[ωB97X-D3(BJ)] gas-phase abstraction Rh(MeCp)(chd) + OH → Rh(cyclo[C(CH2)CHCHCHCH])(chd) + H2O, chd: 1,3-cyclohexadiene: C-H distance (reacting bond in the first reactant) = 1.10 Å, C-H Mayer bond order (reacting bond in the first reactant) = 0.96, Hirshfeld charge on the Rh in the first reactant = 0.33 e, Hirshfeld charge on the C at the reaction site in the first reactant = -0.11 e
[ωB97X-D3(BJ)] the reactant complex of the gas-phase oxidative addition Rh(Me-amd)(CO) + CH4 → RhH(Me-amd)(CH3)(CO), singlet; Me-amd: N,N'-dimethylacetamidinate: C-H distance (bond that the reaction breaks) = 1.13 Å, C-H Mayer bond order (bond that the reaction breaks) = 0.85, Rh-C distance (bond that the reaction forms) = 2.42 Å, Rh-C Mayer bond order (bond that the reaction forms) = 0.23, Rh-H distance (bond that the reaction forms) = 1.91 Å, Rh-H Mayer bond order (bond that the reaction forms) = 0.19
[ωB97X-D3(BJ)] the transition state of the gas-phase abstraction Ir(EtCp)(CO)2 + O → Ir(cyclo[C(CH2CH2)CHCHCHCH])(CO)2 + OH, triplet path: C-H distance (breaking bond) = 1.34 Å, C-H Mayer bond order (breaking bond) = 0.51, O-H distance (forming bond) = 1.16 Å, O-H Mayer bond order (forming bond) = 0.55
[ωB97X-D3(BJ)] the transition state of the gas-phase oxidative addition Rh(MeCp) + CH4 → RhH(MeCp)(CH3), singlet path, step 2 of 2: C-H distance (bond that the reaction breaks) = 1.40 Å, C-H Mayer bond order (bond that the reaction breaks) = 0.46, Rh-C distance (bond that the reaction forms) = 2.15 Å, Rh-C Mayer bond order (bond that the reaction forms) = 0.58, Rh-H distance (bond that the reaction forms) = 1.60 Å, Rh-H Mayer bond order (bond that the reaction forms) = 0.54
[ωB97X-D3(BJ)] the gas-phase abstraction Ru(CH2CHCHCH2)(PhEt) + NH2 → Ru(cyclo[C(CH2CH2)CHCHCHCHCH])(CH2CHCHCH2) + NH3, PhEt: ethylbenzene: C-H distance (reacting bond in the first reactant) = 1.10 Å, C-H Mayer bond order (reacting bond in the first reactant) = 0.97, Hirshfeld charge on the Ru in the first reactant = 0.32 e, Hirshfeld charge on the C at the reaction site in the first reactant = -0.12 e